1. CaInIrO6 (P-31c): r2SCAN meta-GGA absolute local spin moment on Ir including SOC 0.68 Bohr magnetons, total spin magnetic moment with spin-orbit coupling 1.79 μB per formula unit
2. Fe3 Ir1 Sc2 (P63/mmc, no. 194): r2SCAN meta-GGA absolute local spin moment on Sc including SOC 0.52 Bohr magnetons, absolute local spin moment on Fe including SOC 2.69 Bohr magnetons, absolute local spin moment on Ir including SOC 0.45 Bohr magnetons, total spin magnetic moment with spin-orbit coupling 6.40 μB per formula unit
3. Pt1 Ti2 V1 (P42/mmc, no. 131): r2SCAN meta-GGA absolute local spin moment on V including SOC 0.73 Bohr magnetons
4. CeInTe2 (R-3m): r2SCAN+rVV10 absolute local spin moment on Ce including SOC 1.05 Bohr magnetons
5. F9 Ni2 Pb1 Rb3 (P-3m1, no. 164): r2SCAN+U absolute local spin moment on Ni including SOC 1.73 Bohr magnetons
6. CoPd2Pt8 (C2/m): r2SCAN meta-GGA absolute local spin moment on Co including SOC 2.30 Bohr magnetons, absolute local spin moment on Pd including SOC 0.15 Bohr magnetons, absolute local spin moment on Pt including SOC 0.20 Bohr magnetons, total spin magnetic moment with spin-orbit coupling 4.08 μB per formula unit
7. Pd2 Pt1 Ti3 (P4/mmm, no. 123): r2SCAN meta-GGA absolute local spin moment on Ti including SOC 0.61 Bohr magnetons
8. Ba2 Mg1 Np1 O6 (Fm-3m, no. 225): r2SCAN meta-GGA absolute local spin moment on Np including SOC 0.94 Bohr magnetons
9. Br8 Co2 Sb1 (C2/m, no. 12): r2SCAN+U+rVV10 absolute local spin moment on Co including SOC 2.56 Bohr magnetons
10. La1 Se3 Yb1 (Cmcm, no. 63): r2SCAN+rVV10 absolute local spin moment on Yb including SOC 0.57 Bohr magnetons
11. Eu2 O7 Sb1 Ti1 (Ima2, no. 46): r2SCAN meta-GGA absolute local spin moment on Eu including SOC 6.25 Bohr magnetons, total spin magnetic moment with spin-orbit coupling 12.95 μB per formula unit
12. Ni4 Pd1 Pt4 (I4/mmm, no. 139): r2SCAN meta-GGA absolute local spin moment on Ni including SOC 0.98 Bohr magnetons, absolute local spin moment on Pd including SOC 0.14 Bohr magnetons, absolute local spin moment on Pt including SOC 0.21 Bohr magnetons, total spin magnetic moment with spin-orbit coupling 4.57 μB per formula unit